Calculated properties

formula & symmetry & case & theory & remark & result \\
\hline
AlN & P6_3mc & primary Al recoil, wurtzite, PKA bonded to 4 N, 192-atom supercell at 0 K, recoil direction [0.91 -0.22 -0.69 -1], 48° from the direction to a bonded neighbor, impact parameter 0.9 Å with the N atom 4.3 Å ahead, single trajectory at a PKA energy of 42.8 eV & r²SCAN molecular dynamics & - & PE at 3.22 fs, referenced to the perfect lattice 2.99 eV; PE at 5.17 fs, referenced to the perfect lattice 6.17 eV; PE at 7.2 fs, referenced to the perfect lattice 8.50 eV; PE at 10.81 fs, referenced to the perfect lattice 11.87 eV; PE at 16.38 fs, referenced to the perfect lattice 14.57 eV; PE at 23.72 fs, referenced to the perfect lattice 22.91 eV \\
Si & Fd-3m & recoiling Si atom, bonded to 4 Si, 144-atom cell at 0 K, kicked about 3° off [111], 3° from pointing at a bonded neighbour, on a line that passes 0.1 Å from the Si atom 2.4 Å ahead, one trajectory after a recoil of 13.1 eV & RPBE on r²SCAN geometries & not checked against measurements & trajectory's peak potential energy above that of the defect-free crystal 9.73 eV \\